Formula	Symmetry	System	Functional	Result	lab value
LaInAl	P6_3/mmc, No. 194	-	GGA-PBEsol	shear modulus (Hill average) 46.45 GPa; Young's modulus (Hill average) 112.5 GPa; elastic constant C11 139.5 GPa; elastic constant C12 32.78 GPa; elastic constant C13 46.24 GPa; elastic constant C33 74.22 GPa	-
C15 TaCr2	-	-	SevenNet-l3i5 (machine-learned potential)	lowest optical phonon at the zone centre (negative if imaginary) 128.7 cm⁻¹	-
GaTaO4	F-43m	-	WC	bulk modulus 91 GPa	-
TiMo	Amm2	-	SevenNet-0 (machine-learned potential)	energy of formation -0.28 eV/atom	-
BeS	P4_2/mnm, No. 136	-	DD-RSH-CAM	theoretical band gap 4.90 eV	BeS (F-43m): band gap 5.5 eV
InGa5P5Sb	P3m1, No. 156	-1.2% isotropic strain within the (0001) plane	HSE	theoretical band gap 0.57 eV	-
MgZnAl	Cmcm, No. 63	-	GGA-PBEsol	energy of formation -0.02 eV/atom	-
W2MoB2	P4/mbm	-	LAK	density of states within about 0.2 eV of the Fermi level 0.393 states/eV per atom	-
MnRh2Ga	Fm-3m, No. 225	uniaxial strain ∥ [001]: +1.5%	HSEsol	theoretical band gap 0.00 eV	-
SrPt3P	I4mm, No. 107	lattice fixed to that of CaPt3P	r2SCAN+SOC	density of states within about 0.2 eV of the Fermi level 0.564 states/eV per atom	-
LaPdAs2	R-3m, No. 166	-	GGA-PBEsol	density of states within about 0.2 eV of the Fermi level 0.629 states/eV per atom; mean Fermi velocity 3.483 10⁵ m/s; shear modulus (Hill average) 28.41 GPa; Young's modulus (Hill average) 77.76 GPa; elastic constant C11 160.3 GPa; elastic constant C12 78.57 GPa	-
TbNbSi	P4/nmm	-	GGA-PBEsol	volume 20.0 Å³/atom	-